DFT results

the reaction CH2C(C)CH* + O* → CH2C(C)C* + OH* on the Ru(10-15) surface was studied in r2SCAN+rVV10//rev-vdW-DF2 (remark: not checked against measurements), where its Δ_rE for separately adsorbed species equals 0.23 eV.